conversion of gas-phase Mo(C6H6)2 to solid elemental molybdenum and 2 equiv of C6H6 gas
functional: optB88-vdW//rev-vdW-DF2
remark: this method missed its lab check, putting depositions too far uphill
electronic reaction energy: -1.60 eV
reaction free energy with each gas at 1 bar (200 °C): -2.37 eV
reaction free energy with each gas at 1 bar (300 °C): -2.53 eV
reaction free energy with each gas at 1 bar (400 °C): -2.69 eV

a-SiO2 with a surface OH coverage of 4.1 per nm², (1-ethyl-1,4-cyclohexadiene)(ethylbenzene)ruthenium adsorbed on a full inhibitor layer of trimethoxy(propyl)silane (bound by Si(nPr)(OMe)3 + H* → SiC5H13O2* + CH4O; 2.8 per nm²), surface cell area 1.45 nm²
functional: r2SCAN+rVV10
remark: not checked against measurements; crowded by its periodic images; one patch of a glass that a learned potential made; the slab has a lower form
molecular adsorption energy (negative if bound): -0.60 eV

low-density amorphous InGaZnO4 (5.24 g/cm³) with one O atom replaced by N, O site with d(O–Ga) = 1.91 Å, d(O–Zn) = 1.95 Å, d(O–In) = 2.17 Å in the defect-free cell
functional: r²SCAN
remark: a learned potential made the glass; not checked against measurements, and a related check on crystals missed; one site in one model
reaction energy of filling the O vacancy (negative if favourable) (from ½N2, charge 0 when empty and -1 when filled, Fermi level at the conduction band minimum): -0.32 eV
reaction energy of filling the O vacancy (negative if favourable) (from ½N2, charge +2 when empty and -1 when filled, Fermi level at the conduction band minimum): -0.85 eV

H/RuAl(110) with 8.0 H atoms nm⁻² adsorbed on the originally clean surface, 1.00 nm² supercell
functional: r2SCAN+rVV10
remark: from a provisional projection; r2SCAN+rVV10's magnetism here may be an artefact
mean ICOHP of the intact back bonds to Ru before the modification (surface Al bonded to 2 H of the added atoms): -1.89 eV
mean ICOHP of the intact back bonds to Ru after the modification (surface Al bonded to 2 H of the added atoms): -1.66 eV

one layer of pseudomorphic Pd on Ru(0001)
functional: r2SCAN+rVV10
remark: the added element's arrangement is assumed
work function: 5.10 eV

Co adatom on a freestanding h-BN monolayer
functional: HSE
remark: such values missed their lab check
transition level above valence band (+1/0): 1.92 eV
transition level relative to the vacuum level (+1/0): -4.64 eV
transition level above valence band (0/-1): 4.92 eV
transition level relative to the vacuum level (0/-1): -1.65 eV

baddeleyite-type hafnia, native Hf interstitial (Hf_i), most stable configuration of each charge state
functional: DD-r2SCAN
remark: a doubtful state; not checked against measurements
transition level above valence band (+4/+3): 3.67 eV
pressure coefficient of the transition level's height above the valence band (+4/+3): -9 meV/GPa
pressure coefficient of the transition level's depth below the conduction band (+4/+3): 17 meV/GPa

MgIn3 in Pm-3m
functional: r2SCAN + SOC
remark: not checked against measurements
product ρλ of resistivity and mean free path (constant mean free path): 9.81 ×10⁻¹⁶ Ω m²

peroxide state of self-trapped holes (charge +2) in amorphous In-Ga oxide with cation ratio In:Ga = 1:1, within a few Å of a VBM O site, initial bond lengths: O–Ga 1.82 and 1.88 Å, O–In 2.26 Å
functional: HISS
remark: a learned potential made the glass; not checked against measurements, and a related check on crystals missed; one site in one model
transition level below conduction band (+2/0): 2.39 eV
transition level above valence band (+2/0): 1.40 eV

wurtzite GaN co-doped with Be on 2.08% of cation sites and O on 2.08% of anion sites, zero stress, one Ga47BeN47O special quasirandom structure (SQS)
functional: LDA
remark: not checked against measurements
static permittivity perpendicular to c (at fixed strain): 9.95
static permittivity along c (at fixed strain): 10.75

F-terminated α-Al2O3(0001) (10.2 F/nm²), reaction Al* + 3 F* + SiBr4(g) → Al vacancy + AlF2Br(g) + SiFBr3(g) at a top Al atom (originally bonded to 3 F and 3 O), reconstructed surface, 1.37 nm² cell
functional: r2SCAN+rVV10
remark: this method missed its lab check on which materials etch; the starting site has a lower form; the surface has many rebuilt forms, and lower ones may exist
overall reaction energy per atom removed: 4.39 eV

4H-silicon carbide, H–Cl complex (H_i–Cl_C), most stable configuration of each charge state
functional: DD-r2SCAN
remark: not checked against measurements
lowest principal value of the elastic dipole (positive if it expands the crystal) (charge 0): 20.0 eV
middle principal value of the elastic dipole (positive if it expands the crystal) (charge 0): 20.5 eV
highest principal value of the elastic dipole (positive if it expands the crystal) (charge 0): 25.4 eV

amorphous In-Zn oxide (In:Zn = 5:1), O atom (neighbours In at 2.03 Å (which has 5 O), In at 2.03 Å (3 O), In at 2.12 Å (5 O); 2.92 Å from the defect) at an O vacancy holding one H (charge +1; as H on metal; the missing O was bonded to 1 In and 2 Zn; nearest metals In at 1.8 Å, Zn at 2.1 Å, Zn at 2.7 Å, In at 3.6 Å and In at 3.6 Å)
functional: r²SCAN
remark: not checked against measurements; a learned potential made the glass; without the cell's charged background, about 0.2 eV higher per unit of positive charge; with the core hole its sign may differ
initial-state O 1s binding-energy shift (relative to its element's mean in the defect-free film): 0.34 eV
initial-state O 1s binding-energy shift (relative to the same atom without the defect): 0.57 eV

a-In2O3, O atom (bonded to 3 In; 2.69 Å from the defect) at an O vacancy (charge 0; the missing O was bonded to 4 In; nearest metals In at 1.8 Å, In at 2.0 Å, In at 2.6 Å, In at 3.0 Å and In at 3.7 Å)
functional: r²SCAN
remark: not checked against measurements; a learned potential made the glass; it may ionize in a larger cell; with the core hole its sign may differ
initial-state O 1s binding-energy shift (relative to its element's mean in the defect-free film): 0.14 eV
initial-state O 1s binding-energy shift (relative to the same atom without the defect): 0.18 eV

reaction Al(C2H5)2(Cp)* → Al(C2H5)2* + (Cp)* on Al/Rh-terminated RhAl(110)
functional: r2SCAN+rVV10//rev-vdW-DF2
remark: the same calculation in rev-vdW-DF2 missed its lab check
activation barrier from the adsorbed reactant: 0.74 eV
energy of the transition state relative to the gas-phase reactant: -2.28 eV

Ru2Al3 in I4/mmm, randomly distributed Ru vacancies, defect-to-lattice-site ratio 12.0:100, corresponding to 30% of the ruthenium positions
functional: r2SCAN on PBEsol geometries
density of states at the Fermi level: 0.32 states/(eV atom)

silicon-I, interstitial Cr atom (Cr_i), defect charge +1, spin magnetic moment 5 μ_B
functional: r²SCAN
on-site force constant of Cr (in any direction): 6.3 eV/Å²

SnF4(001) slab, reaction SnCl2* + F* + SiCl4(g) → SnCl3* + SiFCl3(g) at a top Sn atom (originally bonded to 6 F), 1.65 nm² supercell
functional: RPBE//r2SCAN+rVV10
remark: not checked against measurements; a state may be metastable
reaction energy of the ligand's uptake: -0.01 eV

cleavage of surface-bound SiH into adsorbed H and Si atoms on the Co/Si-terminated (100) facet of CoSi
functional: RPBE//rev-vdW-DF2
remark: not checked against measurements
reaction energy (each species adsorbed separately): -0.05 eV

W (110), bare, acetone adsorbed, surface cell area 1.13 nm²
functional: rev-vdW-DF2//r2SCAN+rVV10
remark: this method missed its lab check on desorption; the adsorbed molecule has a nearly broken bond
molecular adsorption energy (negative if bound): -1.94 eV

amorphous In-Ga-Zn oxide (In:Ga:Zn = 1:3:6), Ga atom (neighbours O at 1.83, 1.84 and 1.88 Å; nearest metal Zn at 2.92 Å; 1.84 Å from the defect) with the most spin in its sphere at an O vacancy (charge +1; the missing O was bonded to 1 In, 1 Ga and 2 Zn; nearest metals Ga at 1.8 Å, In at 2.0 Å, Zn at 2.1 Å, Zn at 2.1 Å and Zn at 3.5 Å)
functional: r²SCAN
remark: not checked against measurements; a learned potential made the glass; this method's Ga and In couplings were 30 to 70% too small in two measured radicals; the isotropic part lacks core polarization; this form is never the stable one in HSE06
isotropic ⁶⁹Ga hyperfine coupling: 1827 MHz
principal ⁶⁹Ga hyperfine value (smallest in size): 1763 MHz
principal ⁶⁹Ga hyperfine value (middle in size): 1765 MHz
principal ⁶⁹Ga hyperfine value (largest in size): 1954 MHz

gas-phase electron-impact dissociative ionization Si(NH3) + e⁻ → Si⁺ + NH3 + 2e⁻
functional: B2GP-PLYP-D3(BJ)//ωB97X-D3(BJ)
remark: not checked against measurements
thermochemical threshold energy at 0 K: 8.91 eV

amorphous 3:1:1 indium-gallium-zinc oxide, O atom (bonded to 1 In and 3 Zn; 2.65 Å from the defect) at interstitial H (charge -1; as H on metal; nearest metals In at 1.9 Å, In at 1.9 Å, Ga at 2.7 Å, Zn at 3.0 Å and Zn at 3.0 Å)
functional: r²SCAN
remark: such values missed their lab check; a learned potential made the glass; usually not the lowest form at this charge; includes a lasting rearrangement of the glass
quadrupole coupling C_Q of ¹⁷O: 2.75 MHz
field-gradient asymmetry η: 0.70

MoSi2 in I4/mmm, Ti on Mo's site
functional: GGA-PBEsol
remark: not checked against measurements
formation energy relative to that of Ti's most stable site (extreme Mo-rich limit, where a native defect costs no energy): 2.96 eV
formation energy relative to that of Ti's most stable site (extreme Si-rich limit, where a native defect costs no energy): 0.00 eV
formation energy relative to that of Ti's most stable site (chemical potentials midway between their two extremes): 0.00 eV